First-principles data

Calculations on an O atom (bonded to 1 In, 1 Ga and 1 Zn; 2.95 Å from the defect) at interstitial H (charge -1; as H on metal; nearest metals Zn at 1.5 Å, Ga at 2.5 Å, Ga at 2.7 Å, In at 2.9 Å and Ga at 3.0 Å) in amorphous InGaZnO4 generated with a cooling rate of 3 K/ps with LAK on r2SCAN geometries (remark: such values missed their lab check; a learned potential made the glass; usually not the lowest form at this charge; includes a lasting rearrangement of the glass) yield a ¹⁷O quadrupolar coupling constant C_Q of 5.03 MHz.
Calculations on a 4-atom Ni cluster on Rh(111) (lowest heaped or upright form) with GGA-PBEsol yield a shortest intracluster Ni–Ni distance of 2.27 Å, a d_min to surface Rh of 2.45 Å, an overall charge state of the cluster from Bader charge analysis of 0.41 e, a net spin magnetisation of the cluster by Hirshfeld partitioning of 3.0 μB and an adhesion energy from a single-point free-cluster reference at the supported geometry (positive if bound) of 8.50 eV.
With HSE, we obtain for Mg_Si-H_i in β-Si3N4 (charge 0, spin 1/2, about Cs symmetry, nucleus: Si with 4 N at 1.74 Å, 3.3 Å from the atom with the most spin, mean of 2 alike) (remark: the isotropic part lacks core polarization) a ²⁹Si HFC Axx (principal value of smallest magnitude) of 2.90 MHz, a ²⁹Si hyperfine parameter A2 (principal values ordered by magnitude) of 4.28 MHz and a ²⁹Si principal hyperfine coupling constant of largest magnitude of 4.40 MHz.
Calculations on the gas-phase insertion ScCl3 + SiF2 → Sc(SiClF2)Cl2 with PBE0-D3(BJ) on a saddle from the learned potential OrbMol-v2 (remark: not checked against measurements; DFT didn't confirm this saddle) yield a TS electronic energy relative to the isolated reactants (singlet surface, step 2 of 2) of -91.2 kJ mol⁻¹.
With ωB97M-V/C-PCM//B3LYP-D4, we obtain for HF-mediated hydrolytic cleavage of the Si–F bond of SiH3-F in water (3 added explicit waters, c(etchant) = 1 mol/L, along the associative path) (remark: this method missed its lab check; no saddle was found, so a constrained structure stands in for it) a relative Gibbs energy of TS1 (Si-O formation, 25 °C, separated reactants taken as zero) of 29.9 kJ mol⁻¹.
With rev-vdW-DF2, we obtain for the reaction (EtCp)* → cyclo[C(CHCH3)CHCHCHCH]* + H* on Si-terminated NiSi2(111) (remark: not checked against measurements) a reaction energy for separately adsorbed reactants and products of -0.36 eV.
Calculations on the hydrogen-containing Σ = 3 (110) twist boundary in body-centred cubic Mo (interstitially segregated, 2.37 solute atoms per square nanometre) with PBEsol + Landauer transport (remark: the same calculation in r2SCAN missed its lab check on pure metals' clean boundaries; may not be converged) yield a change in specific resistance relative to the clean grain boundary of 0.031 fΩ m², an ASR (area-specific resistance) of 0.772 fΩ m², an electron reflection coefficient R (mean) of 48.0 % and a ballistic Landauer conductance per unit area of 0.6223 ×10¹⁵ S/m².
With ωB97M-V/SMD//B3LYP-D4, we obtain for the aqueous cleavage of the In-O bond of In(OH)2(H2O)-OZn(OH)(H2O)2 (a cluster model of an oxide of In, Ga, Zn or Sn, such as IGZO or ITO) by HF with H3O⁺ (3 extra explicit H2O, [preassociated etchant] = 1 M, via initial coordination of the entering group to the metal) (remark: this method missed its lab check; includes the metal's uptake of water; the metal may hold too few waters; forms with a further bridge, which can be much lower, were left out) an electronic energy of the pre-reaction complex with respect to the separated reactants of -184.2 kJ mol⁻¹, a relative electronic energy of TS1 (In–F bond forming, separated reactants = 0) of -155.4 kJ mol⁻¹, a ΔE_elec(separated reactants → IM1, bond unbroken, new metal-bound group other than H2O) of -196.0 kJ mol⁻¹, a ΔE(TS2, 2 H transfers) relative to separated reactants of -140.8 kJ mol⁻¹, an IM2 electronic energy vs. isolated reactants (non-water ligand added to metal, target bond unbroken) of -158.1 kJ mol⁻¹ and a third-step (In–O bond scission) transition-state electronic energy relative to the reactants at infinite separation of -156.3 kJ mol⁻¹.
Calculations on TiCl4 adsorbed on amorphous HfO2 with 6.7 OH per nm² (1.19 nm² cell, gas at 10 Pa) with transition-state theory on r2SCAN+rVV10 (remark: not checked against measurements; includes a surface proton's move; one patch of a glass that a learned potential made; the adsorbed molecule has a nearly broken bond) yield a log10 θeq of the intact molecule at 250 °C, neglecting reactions of 0.0.
With optB88-vdW//rev-vdW-DF2, we obtain for cyclo[C(CH)CCCHCH]* isomerization to CHCCHCHCC* over Si-terminated PtSi(011) (indexed with b < a < c) (remark: the same calculation in rev-vdW-DF2 missed its lab check) a forward activation barrier from the adsorbed reactant of 2.59 eV.
With HSE06-D3(BJ)//r2SCAN+rVV10, we obtain for the reaction Ga(CH3)3(g) + H* → Ga(CH3)2* + CH4(g) (exchange with a surface group; the molecule's C atom bonds to the surface group's H atom, and the rest of the molecule stays on the surface) at a surface N atom on H-passivated GaN(000-1) (three-quarters of the surface atoms H-terminated, A = 1.05 nm² per cell) (remark: not checked against measurements) a transition-state energy relative to the adsorbed state of 1.54 eV, an energy of the transition state above the separated reactants of -0.40 eV and a reverse barrier from the adsorbed products of 0.89 eV.
With ωB97M-V/SMD//B3LYP-D4, we obtain for the H3O⁺-promoted hydrolysis of the Si–N bond of the Si3N4 model cluster Si(NH2)2F-NHSiH3 in water (no further explicit waters, etchant at 1 mol/L, associative path) (remark: this method missed its lab check; with so few waters the separated reactants lie too high, so the etchant seems too reactive) a relative Gibbs energy of the post-reaction complex (25 °C, separated reactants as zero) of -83.5 kJ mol⁻¹.
Calculations on the magnesium–sulfur neutral-atom pair in isolation (lowest electronic state found, unrestricted calculation) with scalar-relativistic PBE0 (remark: unlike r2SCAN's) yield a number of spin-up minus spin-down electrons with the atoms 0.125 Å apart of 2, a number of spin-up minus spin-down electrons with the atoms 0.15 Å apart of 2 and a number of spin-up minus spin-down electrons with the atoms 0.3 Å apart of 2.
With rev-vdW-DF2//r2SCAN+rVV10, we obtain for the reaction HfCl4 → HfCl3* + Cl* at a full inhibitor layer of trichloro(propyl)silane (bound by Si(nPr)Cl3 → SiC3H7Cl* + 2 Cl*; 1.3 per nm²) on clean Ru(0001) (A = 1.57 nm² per cell) (remark: not checked against measurements; the inhibitors move aside, over an unknown barrier) a reaction energy from the separated reactants to the adsorbed products of -2.41 eV.
Calculations on F on O's site next to a vacancy of O in Si2N2O in Cmc21 (charge +1, atom: N with 3 Si at 1.68 to 1.75 Å, 2.7 Å from the defect) with PBEsol ΔSCF on r2SCAN geometries (remark: such values missed their lab check) yield a N 1s core-level binding energy shift from the defect-free crystal of 0.97 eV.
Calculations on an O atom (neighbours Ga at 1.79 Å (which has 3 O), Zn at 2.01 Å (4 O), In at 2.16 Å (6 O); 3.21 Å from the defect) at an O vacancy (charge +1; the missing O was bonded to 2 In, 1 Ga and 1 Zn; nearest metals Ga at 2.1 Å, In at 2.2 Å, In at 2.5 Å, Zn at 2.5 Å and In at 3.5 Å) in amorphous multicomponent oxide with In, Ga and Zn cations in a mole ratio of 5:1:3 with r²SCAN (remark: not checked against measurements; a learned potential made the glass; the structure isn't a minimum in HSE06; it may ionize in a larger cell; this form is never the stable one in HSE06) yield a ¹⁷O a_iso of -30.0 MHz, a ¹⁷O hyperfine coupling Axx (smallest-magnitude principal value) of -22.5 MHz, an intermediate-magnitude principal component of the oxygen-17 hyperfine interaction of -22.7 MHz and a largest-magnitude principal value of the ¹⁷O hyperfine tensor of -44.9 MHz.
Calculations on the reaction [C2H2O2]H* + RuO4 → [C2H2O2]ORuO2(OH)* at a full inhibitor layer of acetic acid (bound by AcOH → C2H3O2* + ½ H2; 6.7 per nm²) on clean Cu(111) (lateral cell area 1.48 nm², under 10 Pa of gas) with transition-state theory on r2SCAN+rVV10 (remark: not checked against measurements; from a constrained structure, not a true saddle; with estimated vibrations) yield a log10 kr (reverse reaction, kr in s⁻¹) at 250 °C of 9.5.
With r2SCAN+rVV10, we obtain for Ruddlesden-Popper Sr2TiO4 with 2 Sr replaced by Pb per 4 formula units (lowest arrangement found, stress-free, space group P-1, the ideal Ruddlesden-Popper cell's axes a ≤ b) (remark: this method missed its lab check) a frequency of the soft mode polarized along a of 143 cm-1, a soft-mode frequency (E ∥ b) of 151 cm-1, a soft phonon frequency for polarization along c of 206 cm-1, a fractional soft-mode contribution to ε_ion along a of 0.25, a soft-mode dielectric strength normalised to the sum over all polar phonons (E ∥ b) of 0.17 and a relative contribution of the soft mode to the lattice dielectric constant along c of 0.29.
With ωB97M-V//ωB97X-D3(BJ), we obtain for gas-phase ligand exchange between SiH(CH3)3 and Al(CH3)3 to form Si(CH3)4 and AlH(CH3)2 a transmission coefficient κ (Eckart tunneling, highest TS, 100 °C) of 1, a transmission coefficient κ (Eckart tunneling, highest TS, 200 °C) of 1, a transmission coefficient κ (Eckart tunneling, highest TS, 300 °C) of 1 and a transmission coefficient κ (Eckart tunneling, highest TS, 400 °C) of 1.
With RPBE-D3//r2SCAN+rVV10, we obtain for H2O adsorbed on OH-terminated 4H-SiC(0001), with one OH on each top Si atom (undissociated, 1.02 molecules/nm²) (remark: not checked against measurements; an idealized termination) an adsorption energy, defined as E(adsorbate/surface) − E(surface) − E(free adsorbate) of -0.33 eV.
With r²SCAN, we obtain for N_P-v_In in zinc-blende InP (ground-state structure at each charge state q) an Ω_rel for q = -3 with EF at the valence-band maximum of -33.3 Å3, a relaxation volume at charge -3, Fermi level at the bottom of the conduction band of -74.3 Å3, a gradient of formation energy against tensile biaxial strain, (001) plane, charge -3, p-type limit (EF at VBM) of 129 meV/%, a minimum ∂E_form/∂ε over orientations, uniaxial tension along [110] with lateral relaxation, charge state -3, Fermi level at Ev of 46 meV/% and a formation energy change per unit tensile strain under [110] uniaxial stress, highest value over orientations, q = -3, EF at the valence band maximum of 82 meV/%.
Calculations on w-Zn0.67Mg0.33O with 2.08% Zr and 2.08% compensating vacancies on the cation sublattice (0 GPa, Zn30Mg16ZrO48 quasirandom supercell, single configuration) with r2SCAN+rVV10 yield an effective number of nearest neighbors of Zn of 4.0, a mean interatomic distance from Zn to its bonded neighbors of 1.971 Å, an effective number of nearest neighbors of Mg of 4.0, a mean interatomic distance from Mg to its bonded neighbors of 1.964 Å, an effective number of nearest neighbors of Zr of 4.7 and a mean interatomic distance from Zr to its bonded neighbors of 2.036 Å.
Calculations on the initial uptake of RuO4 after the inhibitor isopropanol (100 Pa; a full layer wherever it stays) on bare TiN(100) versus amorphous SiO2 with 4.1 OH per nm² (precursor pressure of 10 Pa) with transition-state theory on rev-vdW-DF2//r2SCAN+rVV10 (no better than guessing on published processes) (remark: this method missed its lab check on sticking probabilities; first steps on ideal surfaces, not a film's selectivity; one patch of a glass that a learned potential made; the limits are for a further step that takes 1 s or no time; the slab has a lower form; this approach missed its lab check on selectivity; uptake on SiO2 is rough; uptake on TiN(100) is rough) yield a lower bound on log₁₀(r_TiN(100)/r_SiO2) at 150 °C of 12.2, a lower bound on log₁₀(r_TiN(100)/r_SiO2) at 250 °C of 10.7, a lower bound on log₁₀(r_TiN(100)/r_SiO2) at 350 °C of 9.6, an upper limit of lg(R_TiN(100)/R_SiO2) at T = 150 °C of 24.7, an upper limit of lg(R_TiN(100)/R_SiO2) at T = 250 °C of 23.1 and an upper limit of lg(R_TiN(100)/R_SiO2) at T = 350 °C of 21.9.
Calculations on (2,4-dimethylpentadienyl)(ethylcyclopentadienyl)ruthenium adsorbed on amorphous TiO2 with 4.1 OH per nm² (1.46 nm² cell) with r2SCAN+rVV10 (remark: one patch of a glass that a learned potential made) yield a nearest-neighbour distance from the molecule's Ru to surface H of 2.54 Å and a net charge of the adsorbed molecule by Bader charge analysis of 0.10 e.
Calculations on the gas-phase dissociative ionization e⁻ + YCl3(PH3) → YCl3⁺ + PH3 + 2 e⁻ with r2SCAN-D4//ωB97X-D3(BJ) (remark: not checked against measurements) yield a thermochemical threshold at 0 K of 11.16 eV.
With transition-state theory on ωB97M-V//r2SCAN+rVV10, we obtain for the reaction O-H* + Ru(tmm)(CO)3 → O-Ru(CO)3(tmm·H)* (Ru(tmm)(CO)3 = tricarbonyl(trimethylenemethane)ruthenium) at a full inhibitor layer of CF3COOH (bound by CF3COOH + OH* → C2O2F3* + H2O; 3.4 per nm²) on amorphous SiO2 surface bearing 4.1 OH groups per nm² (lateral cell area 1.45 nm², under 10 Pa of gas) (remark: not checked against measurements; a higher saddle may lie on the way; from a constrained structure, not a true saddle; one patch of a glass that a learned potential made; the slab has a lower form; with estimated vibrations) a log10 of the rate constant from the adsorbed state in s⁻¹ at 250 °C of -3.6.
With HSE06//r2SCAN+rVV10, we obtain for the removal of one surface atom as CH2(g) on clean C(100)-(2×1) surface of diamond, with symmetric dimers, after uptake of 23.7 H atoms/nm² (surface area of 1.01 nm² per cell) (remark: not checked against measurements; a rebuilt layer, which a real surface needn't reach; an upper bound; r2SCAN+rVV10's magnetism here may be an artefact) a ΔE_rem (minimum over sites found, any ligands supplied by the surface) of 4.24 eV.
With r²SCAN, we obtain for B_i in diamond cubic Si in Fd-3m, no. 227 (ground-state structure at each charge state q) a (1+/1-) CTL above the VBM of 0.63 eV, a pressure coefficient of the (+1/-1) charge transition level with respect to the valence band edge of 13 meV/GPa and a pressure derivative of the (+1/-1) level depth below the conduction-band minimum of -31 meV/GPa.
With binary-encounter-Bethe (BEB) theory on Hartree-Fock orbitals with an ωB97M-V threshold, we obtain for gaseous MoO (name: molybdenum monoxide) (remark: not checked against measurements; Hartree-Fock's electronic state may differ from DFT's) a ⟨σ_ion v⟩ for Maxwellian electrons at kT_e = 2 eV of 5.8e-16 m³/s, a ⟨σ_ion v⟩ for Maxwellian electrons at kT_e = 3 eV of 3.1e-15 m³/s, a ⟨σ_ion v⟩ for Maxwellian electrons at kT_e = 5 eV of 1.4e-14 m³/s and a ⟨σ_ion v⟩ for Maxwellian electrons at kT_e = 10 eV of 5.7e-14 m³/s.
With r2SCAN+rVV10//rev-vdW-DF2, we obtain for an adlayer of iPr-dad on Co/Si-terminated CoSi(100) (1.56 nm² cell, iPr-dad: 1,4-diisopropyl-1,4-diazabutadiene) (remark: not checked against measurements; a forced packing, past saturation; the slab's lower magnetic state isn't used) an average adsorption energy per adsorbate at a coverage of 3.2 nm⁻² (negative if bound) of -0.74 eV.
Calculations on Ge on Sb's site at the antiphase boundary on (110) in GaSb in F-43m (charge -1) with HSE06 on r2SCAN geometries (VASP) (remark: not checked against measurements) yield a ΔE_seg (site adjacent to the fault plane, nearest position, negative = segregation favored) of -0.123 eV.
Calculations on Na_i in Ta3N5 in Cmcm, no. 63 with DD-RSH-CAM + a hydrogenic model with r2SCAN's band mass (remark: a lower state may be missing; this method missed its lab check) yield a (1+/0) CTL above the VBM of 2.30 eV and a donor ionization energy (1+/0) of 0.00 eV.